Simulation summary

Q: What does harmonic transition-state theory on optB88-vdW//rev-vdW-DF2 give for MoBr4* dissociation to MoBr3* + Br* on O/Mo(110) with 10.7 O atoms/nm² (surface cell area 1.12 nm²) (remark: the same calculation in rev-vdW-DF2 missed its lab check on clean surfaces' barriers; the layer has a lower arrangement that the search missed; the layer rearranges into a higher form than its reference, and a lower one may exist; may be too fast, as any rise to the separated fragments isn't counted)?
A: The log10 of the reactive sticking coefficient at 300 °C, neglecting site blocking by the layer is 0.0.

Task: estimate the harmonic transition-state theory on RPBE//rev-vdW-DF2 result for the reaction Ru(dmpd)2* → Ru(dmpd)* + dmpd* on Ru(10-15) precovered with 1.2 dmpd per nm² (1.69 nm² cell, dmpd: 2,4-dimethylpentadienyl) (remark: a lower path may have been missed; the saddle is mainly another motion than the bond's breaking; may be too fast, as any rise to the separated fragments isn't counted; DFT didn't follow the whole path).
Answer: log10 of the reactive sticking coefficient at 300 °C, neglecting site blocking by the layer -14.3